## TiVGa6 (111) surface (P4/mmm)
r²SCAN+rVV10 results
work function: 4.37 eV